Simulation summary

Crystal  System  Theory  Remark  Result
wurtzite ZnO doped with 8.33% Be on the cation sites  0 GPa, one Zn₄₄Be₄O₄₈ quasirandom supercell, lowest of the unconstrained ferroelectric switching paths found, 48 formula units  HSE06 on r2SCAN+rVV10 geometries  -  calculated VBM–CBM gap (at the transition state) 2.81 eV
non-polar orthorhombic (Pbcn) ZrO2 with Sn on 25% of the cation sites  stress-free, one quasi-random Zr24Sn8O64 cell  HSE06 on r2SCAN+rVV10 geometries  not checked against measurements  calculated VBM–CBM gap (counting any defect levels) 5.51 eV
SrTiO₃ (perovskite)  Cc-phase film, (111) orientation, epitaxially clamped to SrNbO₃  r2SCAN+rVV10  not checked against measurements  calculated VBM–CBM gap 2.59 eV
antipolar Pbca polymorph of HfO₂ co-substituted with gadolinium (6.25% of metal sites) and cerium (3.12% of metal sites) and compensated by oxygen vacancies (1.56% of oxygen sites)  no applied stress, one SQS realization with cell contents Hf₂₉Gd₂CeO₆₃  HSE06 on r2SCAN+rVV10 geometries  not checked against measurements; 4f levels left out  calculated VBM–CBM gap (counting any defect levels) 3.90 eV
zinc-blende-type Al₀.₇₅Sc₀.₂₅N alloyed with Zn and Si at cation fractions of 8.33% and 8.33%, respectively  no applied stress, one SQS realization with cell contents Al₂₈Sc₁₂Si₄Zn₄N₄₈  HSE06 on r2SCAN+rVV10 geometries  this method missed its lab check  calculated VBM–CBM gap (counting any defect levels) 3.20 eV
Pca2₁ Hf₀.₅Zr₀.₅O₂  in-plane lattice fixed to the polar phase's (001) plane at +3% biaxial strain, most stable orientation of this phase, one Hf₁₆Zr₁₆O₆₄ special quasirandom structure  HSE06 on r2SCAN+rVV10 geometries  not checked against measurements  calculated VBM–CBM gap 5.63 eV
tetragonal (P42/nmc) HfO2 with Zr on 50% of the cation sites  stress-free, one quasi-random Hf16Zr16O64 cell  HSE06 on r2SCAN+rVV10 geometries  -  calculated VBM–CBM gap (counting any defect levels) 5.95 eV
perovskite NaTaO3  (001) film at 0% biaxial strain, space group Pnma  HSE06 on r2SCAN+rVV10 geometries  not checked against measurements  calculated VBM–CBM gap 4.29 eV
polar orthorhombic (Pca21) HfO2 with Si on 6.25% of the cation sites  (111) film at 0% biaxial strain, one quasi-random Hf30Si2O64 cell  r2SCAN+rVV10  not checked against measurements  calculated VBM–CBM gap (counting any defect levels) 4.93 eV
Hf₀.₅Zr₀.₅O₂ (polar orthorhombic, No. 29) doped with Lu and Ta on 3.12% and 3.12% of the cation sites respectively  0 GPa, one Hf₁₅Zr₁₅LuTaO₆₄ quasirandom supercell, lowest of the unconstrained ferroelectric switching paths found, 32 formula units  HSE06 on r2SCAN+rVV10 geometries  -  calculated VBM–CBM gap (at the transition state) 5.56 eV
zinc blende GaN with B on 16.7% of the cation sites  stress-free, one quasi-random Ga40B8N48 cell  HSE06 on r2SCAN+rVV10 geometries  this method missed its lab check  calculated VBM–CBM gap (counting any defect levels) 3.60 eV
polar o-ZrO₂ with 6.25% of the cations replaced by Sc and 1.56% of the O sites left vacant as compensation  in-plane lattice fixed to the polar phase's (001) plane at +3% biaxial strain, most stable orientation of this phase, one Zr₃₀Sc₂O₆₃ special quasirandom structure  r2SCAN  not checked against measurements  calculated VBM–CBM gap (counting any defect levels) 3.95 eV
Pca2₁ HfO₂  (111) film, equibiaxial strain +1%, lowest known unconstrained path from this search for polarization switching in 32 f.u.  HSE06 on r2SCAN+rVV10 geometries  -  calculated VBM–CBM gap (at the transition state) 6.12 eV
anatase TiO₂:Mg,W (1 Mg and 1 W at Ti sites, 8-formula-unit cell)  lowest-energy configuration in the search, zero-stress geometry, symmetry P-42m  PBEsol  not checked against measurements  calculated VBM–CBM gap 2.16 eV
antipolar orthorhombic (Pbca) Hf0.5Zr0.5O2 with Gd on 18.8% of the cation sites and compensating vacancies on 4.69% of the O sites  stress-free, one quasi-random Hf13Zr13Gd6O61 cell  PBEsol  not checked against measurements; the antipolar phase is strongly distorted; a more distorted form of the stress-free antipolar phase is lower; 4f levels left out  calculated VBM–CBM gap (counting any defect levels) 3.73 eV
Ce-doped monoclinic Hf₀.₅Zr₀.₅O₂ (P21/c) with 12.5% of cation sites substituted  in-plane lattice fixed to the polar phase's (001) plane at +2% biaxial strain, most stable orientation of this phase, one Hf₁₄Zr₁₄Ce₄O₆₄ special quasirandom structure  LDA  not checked against measurements  calculated VBM–CBM gap (counting any defect levels) 2.16 eV